Simulation summary

compound  symmetry  system  method  remark  result
dried amorphous SiO₂ with strained, exposed Si sites and 1.4 free OH/nm²  -  band of the O-H stretch of OH bonded to Si (one mode per cell) at the reacting site before the step O-H* + HfCl4 → O-HfCl3* + HCl, cell area 1.5 nm²  r2SCAN+rVV10  such values missed their lab check in r2SCAN+rVV10; one small patch, and a learned potential made the glass  harmonic frequency ω 3845 1/cm; Morse-estimated fundamental ν01 3660 1/cm; harmonic frequency ω of the deuterated analog (D for H) 2800 1/cm
indium zinc oxide (amorphous, 1 In per 5 Zn)  -  H atom (neighbours Zn at 1.58 Å (which has 3 O), Zn at 1.78 Å (4 O); nearest O at 2.45 and 2.73 Å; H at 2.12 Å) at an O vacancy holding two H (charge 0; as two H on metals; the missing O was bonded to 1 In and 3 Zn; nearest metals Zn at 2.0 Å, Zn at 2.1 Å, In at 2.4 Å, Zn at 2.6 Å and Zn at 2.6 Å)  HSE06 on r2SCAN geometries  such values missed their lab check, which had only other elements; a learned potential made the glass  nuclear quadrupole coupling constant C_Q of ²H 0.056 MHz; η (EFG) 0.73
non-crystalline In–Ga–Zn oxide with [In]:[Ga]:[Zn] = 4:2:3  -  H atom (neighbours In at 1.75 Å (which has 4 O), In at 2.09 Å (5 O); nearest O at 2.41 and 2.52 Å) at interstitial H (charge -1; as H on metal; nearest metals In at 1.7 Å, In at 2.1 Å, Zn at 2.9 Å, Ga at 3.0 Å and In at 3.1 Å)  r2SCAN  such values missed their lab check, which had only other elements; a learned potential made the glass; usually not the lowest form at this charge  nuclear quadrupole coupling constant C_Q of ²H 0.067 MHz; η (EFG) 0.14
the gas-phase reaction PdCp(allyl) → PdCp + allyl  -  -  a collision-limit estimate on r2SCAN-D4//PBE0-D3(BJ)  not checked against measurements; a structure keeps a stray imaginary mode  maximum possible log10 k∞ at 200 °C, k∞ in s⁻¹ -13.9; maximum possible log10 k∞ at 300 °C, k∞ in s⁻¹ -8.0; maximum possible log10 k∞ at 400 °C, k∞ in s⁻¹ -3.8
Pd₂Si (dipalladium silicide)  No. 189  randomly distributed substitutional Pd on Si sites, concentration 17% on the silicon sublattice, 5.8 per 100 sites overall  PBEsol  many defects may have changed form on relaxing  ρ_calc 9.91 g/cc; volumetric strain with respect to the ideal crystal with an equal number of sites (error bar of at least 0.5 percentage points) 2.4 %
antiparallel (AP) bilayer SnSe₂ at 50% of the sliding displacement from AbC/AcB to AbC/BaC  -  sites labeled bottom to top, uppercase for anions, carriers induced equally by top and bottom gates, Fermi-Dirac occupations at 300 K, frozen geometry  r2SCAN+rVV10  not checked against measurements  electronic free energy relative to AbC AcB stacking with 3×10¹³ holes per cm² 19.64 meV per unit cell; electronic free energy relative to AbC AcB stacking with 1×10¹³ holes per cm² 19.69 meV per unit cell; electronic free energy relative to AbC AcB stacking with 0.3×10¹³ holes per cm² 19.64 meV per unit cell; electronic free energy relative to AbC AcB stacking with no carriers 19.60 meV per unit cell; electronic free energy relative to AbC AcB stacking with 0.3×10¹³ electrons per cm² 19.25 meV per unit cell; electronic free energy relative to AbC AcB stacking with 1×10¹³ electrons per cm² 18.55 meV per unit cell
adsorbate-free Mo(110) paired with AlN(0001) bearing one NH₂ or NH₃ on each surface Al atom in a 3:1 ratio  -  initial uptake of MoCl5 after the inhibitor ethanol (100 Pa; a full layer wherever it stays), precursor gas at 10 Pa  transition-state theory on rev-vdW-DF2//r2SCAN+rVV10 (no better than guessing on published processes)  this method missed its lab check on sticking probabilities; first steps on ideal surfaces, not a film's selectivity; this approach missed its lab check on selectivity; uptake on AlN may be too low; uptake on Mo(110) is rough  log10 of the Mo(110)/AlN uptake rate ratio at 250 °C 4.6; log10 of the Mo(110)/AlN uptake rate ratio at 400 °C 4.7; log10 of the Mo(110)/AlN uptake rate ratio at 550 °C 4.7
cleavage of the Si–Ge bond by aqueous OH⁻ in the Si(GeH₃)F₂-GeH₃ cluster model of SiGe  -  3 additional explicit water molecules, 1 M etchant, associative mechanism  r2SCAN-D4/SMD//B3LYP-D4  this method missed its lab check  ΔG of the reactant complex vs. separated reactants (25 °C) 37.9 kJ/mol; relative free energy ΔG of the adduct IM1 at 25 °C (separated reactants taken as zero) -49.8 kJ/mol; Gibbs free energy change ΔG on going from the separated reactants to the second TS (Si–Ge scission) at 25 °C -27.2 kJ/mol; relative Gibbs energy ΔG of INT2 (bond cleaved, incoming group bound to the central atom, 25 °C, separated reactants as zero) -42.0 kJ/mol; Gibbs free energy change at 25 °C from the isolated reactants to the third transition state (transfer of hydrogen) -47.8 kJ/mol; Gibbs energy ΔG of the post-reactive complex relative to the reactants at infinite separation (25 °C) -142.8 kJ/mol
the reaction SiCl2* → SiCl* + Cl* on Sc/Si-terminated ScSi(010) (axes c < a < b)  -  -  harmonic transition-state theory on rev-vdW-DF2  this method missed its lab check on barriers; the barrier may be far too high, as the path may not begin at the reactant's lowest pose; only an estimate, as no saddle converged  log10 of the rate constant of the forward reaction in s⁻¹ at 200 °C 5.7; log10 of the rate constant of the forward reaction in s⁻¹ at 300 °C 6.9; log10 of the rate constant of the forward reaction in s⁻¹ at 400 °C 7.8; log10 of the reaction probability per gas-surface collision at 300 °C 0.0
O vacancy occupied by a single H atom in amorphous In-Ga-Zn-O (In:Ga:Zn = 5:1:6)  -  EF − E_CBM = 0, vs. ½O₂ and ½H₂  HSE06  a learned potential made the glass; not checked against measurements; some of its traps are shallow in r2SCAN, and may ionise in a larger cell  std. dev. of formation energy over sites, q = -1 0.67 eV
alpha-germanium  -  interstitial carbon atom (Cᵢ), at the measured lattice, charge 0, Cs symmetry, local vibrational mode: the 2nd highest of 3  HSE06  the ground state's spin is unsure  harmonic mode frequency ω (64-site supercell, Brillouin zone sampled at one point) 778 1/cm
reaction Ta(CH3C(CH2)(CH3)N)(N(CH3)2)3* → Ta(N(CH3)2)3* + CH3C(CH2)(CH3)N* on Al-terminated Al3Ta(110)  -  -  rev-vdW-DF2  this method puts whole depositions too far uphill  reaction energy at infinite separation of the adsorbed species 0.56 eV